Simulation summary

Crystal	Space group	Method	Remark	Excess enthalpy over a mechanical mixture of Ibam Cs₂SiP₂ and Ibam Cs₂SiAs₂ [meV/atom]
Cs₂SiAsP	Ima2, no. 46	PBE+D3(BJ)	doubtful: it includes the strain energy of another functional's geometry	3.089